At the r2SCAN meta-GGA level, Ba2HfZrO6 (Fm-3m) shows an energy spacing of the two uppermost valence bands of 0.00 eV. According to r2SCAN+rVV10, AgScSnTe3 (P21/m) has an energy spacing of the two uppermost valence bands of 0.16 eV. According to r2SCAN meta-GGA, BaCeK<sub>2</sub>O<sub>4</sub> (P2/m, monoclinic) has an energy spacing of the two uppermost valence bands of 0.13 eV. At the r2SCAN meta-GGA level, BiNa<sub>2</sub>O<sub>4</sub>Sc (P2/m, monoclinic) shows an energy spacing of the two uppermost valence bands of 1.65 eV. At the r2SCAN meta-GGA level, AgOP<sub>2</sub>Y<sub>2</sub> (C2/m, monoclinic) shows an energy spacing of the two uppermost valence bands of 0.00 eV. According to r2SCAN+rVV10, SrPbCl4 (I41/amd) has an energy spacing of the two uppermost valence bands of 0.00 eV. At the r2SCAN+rVV10 level, AsBrO (C2, monoclinic) shows an energy spacing of the two uppermost valence bands of 0.35 eV. At the r2SCAN meta-GGA level, AuO<sub>8</sub>P<sub>2</sub>Pa (C2/m, monoclinic) shows an energy spacing of the two uppermost valence bands of 0.01 eV. According to r2SCAN+rVV10, Cl<sub>4</sub>KSc (Pbcn, orthorhombic) has an energy spacing of the two uppermost valence bands of 0.00 eV. At the r2SCAN meta-GGA level, As<sub>6</sub>O<sub>24</sub>SrTi<sub>4</sub> (R-3, rhombohedral) shows an energy spacing of the two uppermost valence bands of 0.00 eV. At the r2SCAN+rVV10 level, BeCs<sub>4</sub>H<sub>6</sub> (Cm, monoclinic) shows an energy spacing of the two uppermost valence bands of 0.15 eV. According to r2SCAN meta-GGA, orthorhombic NaO<sub>3</sub>Ta (Pnma, orthorhombic) has an energy spacing of the two uppermost valence bands of 0.00 eV.